Simulation summary

Calculations on IrCo2Pt (P4/nmm) with HSE06 (remark: doubtful: it includes the strain energy of another functional's geometry) yield a formation energy from the elements of -0.08 eV per atom.